{"formula": "MgGeSbAs", "sg": "I2₁2₁2₁", "case": "1 + 1 superlattice", "xc": "HSE06 hybrid DFT", "mean separation ⟨d⟩ between antimony and its 4 closest neighbors [Å]": 2.703}
{"formula": "LiBaCaCuO₄", "sg": "Pmm2", "case": "2 + 2 superlattice", "xc": "HSE06 hybrid DFT", "calculated band gap Eg [eV]": 1.82}